First-principles data

SbOF3 (Immm) was studied in HSE06, where its calculated monolayer band gap equals 4.18 eV.

InTeSe (P21/c) was studied in HSE06, where its calculated monolayer band gap equals 2.06 eV.

MnF4 (Cmce, no. 64) was studied in HSE06, where its calculated monolayer band gap equals 2.95 eV.

Within HSE06, P2S3 (Pmn2_1, no. 31) is found to have a calculated monolayer band gap of 3.45 eV.

Within HSE06, Cu2WTe4 (P-42m) is found to have a calculated monolayer band gap of 1.19 eV.

Within HSE06, AgBSe2 (P-1, no. 2) is found to have a calculated monolayer band gap of 2.39 eV.

ThS2Br2 (C2/m, no. 12) was studied in HSE06, where its calculated monolayer band gap equals 3.34 eV.

Within r2SCAN+rVV10, LiSbAt4 (C2/m, no. 12) is found to have a calculated monolayer band gap of 1.56 eV, a calculated lowest single-layer direct bandgap of 1.66 eV and a calculated single-layer band gap including spin-orbit interaction of 0.88 eV.

AlCl2F (Immm) was studied in HSE06, where its calculated monolayer band gap equals 6.94 eV.

BaCdSn2F8 (P2/m, no. 10) was studied in HSE06, where its calculated monolayer band gap equals 5.53 eV.

Within HSE06, C8H4CuN2O4 (Pnma, no. 62) is found to have a calculated monolayer band gap of 1.47 eV.

Within HSE06, Mg3(PO4)2·8H2O (C2/c, no. 15) is found to have a calculated monolayer band gap of 6.41 eV.

Within HSE06, Mg2I3Cl (C2/m, no. 12) is found to have a calculated monolayer band gap of 4.81 eV.

C32H28MnO10 (P-1, no. 2) was studied in HSE06, where its calculated monolayer band gap equals 2.58 eV.

Within r2SCAN+rVV10, NiIr2Se5 (Cmcm, no. 63) is found to have a calculated monolayer band gap of 0.00 eV.

ZnSeO3 (C2/m, no. 12) was studied in HSE06, where its calculated monolayer band gap equals 5.51 eV.

Within HSE06, InSe (C2/m, no. 12) is found to have a calculated monolayer band gap of 2.43 eV.

Within r2SCAN+rVV10, SnGe6Se8 (R-3, no. 148) is found to have a calculated monolayer band gap of 0.91 eV, a calculated lowest single-layer direct bandgap of 1.07 eV and a calculated single-layer band gap including spin-orbit interaction of 0.90 eV.

Within r2SCAN+rVV10, SiTeS (P2_1/c, no. 14) is found to have a calculated monolayer band gap of 2.37 eV, a calculated lowest single-layer direct bandgap of 2.38 eV and a calculated single-layer band gap including spin-orbit interaction of 2.32 eV.

GaGeSe3 (P-31m, no. 162) was studied in HSE06, where its calculated monolayer band gap equals 2.04 eV.

BiCmI6 (C2, no. 5) was studied in HSE06, where its calculated monolayer band gap equals 3.82 eV.

Within HSE06, Tl2PbBe2F8 (R-3m, no. 166) is found to have a calculated monolayer band gap of 6.36 eV.

Pd3P2S8 (P-3m1, no. 164) was studied in HSE06, where its calculated monolayer band gap equals 3.00 eV.

Within r2SCAN+rVV10, In2AlSbSe6 (C2/c, no. 15) is found to have a calculated monolayer band gap of 1.83 eV, a calculated lowest single-layer direct bandgap of 1.91 eV and a calculated single-layer band gap including spin-orbit interaction of 1.79 eV.